Simulation summary

When Zn3Al2Se6 (R3) is calculated with r²SCAN, the spontaneous polarisation is 57.4 μC cm⁻², the ferroelectric switching barrier (upper bound) is 133 meV atom⁻¹, the upper limit on the depth of the polar energy well is 133 meV atom⁻¹, the upper bound on the theoretical polarization switching field is 41.4 MV/cm and the energy of the nonpolar reference structure relative to the polar phase is 133 meV atom⁻¹.